First-principles data

## an O vacancy near the interface of amorphous La2O3 on amorphous SiO2, 2.2 Å into the amorphous La2O3 from interface 2, at a site bonded to 4 La
TASK results
remark: one site in one model; a nearby site is lower; a lower state of another sort isn't counted; not converged with the cell's size; a lower structure may be missing; the same calculation in HSE06 missed its lab check
Et − Ev (+2/+1), a-La₂O₃: 3.49 eV